Compound, Space group, Case, Functional, Remark, Result, experiment
K2NaAg3C6N6, P-31m, "neutral K interstitial, 54-atom cell, from the pure elements", HSE06, doubtful: it includes the strain energy of another functional's geometry, defect formation energy -0.4 eV, -
AgAlSe2, #166, -, r2SCAN, -, lattice constant a 3.734 Å; c-axis lattice parameter 22.98 Å; mass per unit volume 5.256 g cm⁻³; mean nearest-neighbor separation 2.490 Å; minimum interatomic distance 2.470 Å, "AgAlSe2 (chalcopyrite, I-42d): density 5.07 g/cm³ (X-ray)"
BaLaMn2S5, #123, -, r2SCAN+rVV10, not the ground state, D(E) averaged from about 0.4 eV below to about 0.4 eV above EF 0.149 states/eV per atom; spin polarization near EF 95.84 %; maximum site-projected spin moment 4.050 μB, -
Ir2Rh7, #162, "Pt_Ir, 1 in 6", vdW-DF-C09, doubtful: it includes the strain energy of another functional's geometry, energy of substitution 0.1 eV, -
Sc2FeAu, #123, "neutral Sc_Fe, 32-atom cell", r2SCAN, -, D(E) averaged from about 0.4 eV below to about 0.4 eV above EF 0.568 states/eV per atom, -
LaAg3Zn2, #191, "neutral La_Ag, 36-atom cell, from the pure elements", PET-OMat-S (machine-learned potential), -, defect formation energy 0.7 eV, -
Ti3Rh4Au, #166, -, PBEsol, -, lowest zone-centre optic mode frequency (negative when imaginary) 86.87 1/cm, -
MgZn5S5Se, #6, -, PBEsol, -, theoretical largest energy gap near the Fermi level 1.872 eV; theoretical E_gap (HOMO-LUMO) 1.872 eV, -
AlB2-type TiB2, P6/mmm, "Sn substituting for Ti, 1 in 8", WC, -, D(E) averaged from about 0.4 eV below to about 0.4 eV above EF 0.187 states/eV per atom, -
tetragonal SrHfO3, I4/mcm, "Rh substituting for Sr, 1 in 6", PBEsol, -, theoretical largest energy gap near the Fermi level 2.305 eV; theoretical E_gap (HOMO-LUMO) 0.000 eV, "undoped SrHfO3 (cubic perovskite, Pm-3m): band gap 6.1 eV"
TiNb2Ru4Al, #166, "neutral v_Ti, 32-atom cell, from the pure elements", PBEsol, -, defect formation energy 2.7 eV, -
CrRh6Sn, P4/mmm, "Ga substituting for Sn, 1 in 4", PBEsol, -, D(E) averaged from about 0.4 eV below to about 0.4 eV above EF 0.882 states/eV per atom; spin polarization near EF 11.54 %; net magnetic moment of the simulation cell (spin only) 2.195 μB; maximum site-projected spin moment 1.008 μB, -
Cd5B3O9F, #8, "neutral v_O (site 1 of 5), 36-atom cell, from the pure elements", r2SCAN, -, defect formation energy 4.8 eV, -
V9Mo2, C2/m, "(110) surface, 7.9 Å film", rev-vdW-DF2, -, workfunction 4.3 eV, -
MgPbSn2Te4, #10, "Sb_Sn (site 1 of 2), 1 in 8", r2SCAN, -, lattice constant a 7.739 Å; length of lattice vector b 4.468 Å; c-axis lattice parameter 7.767 Å; relative change in volume per atom -0.150 %, -
U2W, #139, "(100) surface, 8.5 Å film", PBEsol, -, specific surface energy 2.5 J/m², -